{"formula": "tetragonal Fe4Ga3", "sg": "#139", "case": "at the lattice parameters of Fe4Al3", "xc": "PET-OMat-S (machine-learned potential)", "lowest optical phonon at the zone centre (negative if imaginary) [cm⁻¹]": 87.07}